formula	space group	theory	remark	ΔE_mix vs. Immm K2PtTe2 and Immm K2PtSe2 [meV atom⁻¹]
K2 Pt1 Se1 Te1	C2/m	PBE0	doubtful: it includes the strain energy of another functional's geometry	16.30